Calculations on vacancy-assisted cadmium migration in Al3Ni2 (space group P-3m1) (Cd substituting for Ni together with an Ni vacancy as the initial state, whose lowest-energy solute-vacancy complex places Cd on an Al site) with optB86b-vdW on r²SCAN geometries (remark: the same calculation in r2SCAN missed its lab check; an upper bound) yield an activation energy for diffusion with a frozen-in vacancy concentration of 2.06 eV.

With RPBE on r²SCAN geometries, we obtain for vacancy-assisted titanium migration in niobium disilicide (space group P6_222) (substituting for Nb, as a complex with a vacant Nb site) (remark: the same calculation in r2SCAN missed its lab check; an upper bound) an activation energy for diffusion with a frozen-in vacancy concentration of 4.48 eV.

Calculations on vacancy-assisted rhenium migration in zirconium diboride (space group P6/mmm) (substituting for Zr, as a complex with a vacant Zr site) with PBEsol on r²SCAN geometries (remark: the same calculation in r2SCAN missed its lab check; may not be converged with the cell's size) yield an activation energy for diffusion with a frozen-in vacancy concentration of 5.39 eV.

With RPBE on r²SCAN geometries, we obtain for vacancy-assisted potassium migration in platinum dialuminide (space group Fm-3m) (substituting for Al, as a complex with a vacant Al site) (remark: the same calculation in r2SCAN missed its lab check) an activation energy for diffusion with a frozen-in vacancy concentration of 0.00 eV.

Calculations on vacancy-assisted manganese migration in divanadium nitride (space group P-31m) (substituting for V, as a complex with a vacant V site) with DFT-r2SCAN (remark: this method missed its lab check) yield an activation energy for diffusion with a frozen-in vacancy concentration of 2.33 eV.

With DFT-r2SCAN, we obtain for vacancy-assisted cadmium migration in titanium nitride (space group Fm-3m) (substituting for N, as a complex with a vacant N site) (remark: this method missed its lab check) an activation energy for diffusion with a frozen-in vacancy concentration of 3.26 eV.

Calculations on vacancy-assisted nickel migration in titanium monosilicide (space group Pnma) (on the Ti site, paired with a V_Ti, axes b < c < a) with DFT-r2SCAN (remark: this method missed its lab check) yield an activation energy for diffusion with a frozen-in vacancy concentration of 2.84 eV.

With DFT-r2SCAN, we obtain for vacancy-assisted lanthanum migration in TiRu (space group Pm-3m) (La substituting for Ru together with an Ru vacancy as the initial state, whose lowest-energy solute-vacancy complex places La on an Ti site) (remark: this method missed its lab check; a structure wasn't relaxed in its final electronic state; may not be converged with the cell's size; an upper bound) an activation energy for diffusion with a frozen-in vacancy concentration of 3.19 eV.